DFT results

C2I4O2Pt2 (C2/c) by HSE06+D3(BJ) (remark: doubtful) -> hole mass (harmonic mean over directions) 1.735 m_e
LiAuH2S2 (Pm), at 12 GPa by optB86b-vdW -> hole mass (harmonic mean over directions) 0.364 m_e
orthorhombic ZnSnN2 (Pna21) by WC (remark: doubtful: the gap is so narrow that the bands may be inverted) -> hole mass (harmonic mean over directions) 0.131 m_e
Cu4I3Cl (P-43m) by PBEsol -> hole mass (harmonic mean over directions) 0.429 m_e
ScAl3N4 (R3m) by LDA (remark: doubtful) -> hole mass (harmonic mean over directions) 1.038 m_e
Cs2AuI3Br2 (P-1) by r2SCAN (remark: doubtful) -> hole mass (harmonic mean over directions) 0.103 m_e
montroydite (HgO) (Pnma), -0.75% uniaxial strain along [100] by rev-vdW-DF2 -> hole mass (harmonic mean over directions) 1.282 m_e, energy relative to the unstrained cell 0.254 meV/atom, uniaxial stress, positive in tension -0.620 GPa
ScInAl2N4 (P3m1) by PBEsol -> hole mass (harmonic mean over directions) 0.728 m_e, shear modulus (Hill average) 70.15 GPa, Young's modulus (Hill average) 184.3 GPa, elastic constant C11 266.6 GPa, elastic constant C12 114.2 GPa
SrWO4 (P2/c) by r2SCAN -> hole mass (harmonic mean over directions) 1.861 m_e
Ge4SeTe3 (Pm) by r²SCAN+rVV10 -> hole mass (harmonic mean over directions) 0.131 m_e
Cs3SbO4 (Imm2) by HLE17 (remark: doubtful) -> hole mass (harmonic mean over directions) 6.863 m_e
SrLa2S2F4 (I4/mmm) by PBEsol+D3 -> hole mass (harmonic mean over directions) 0.614 m_e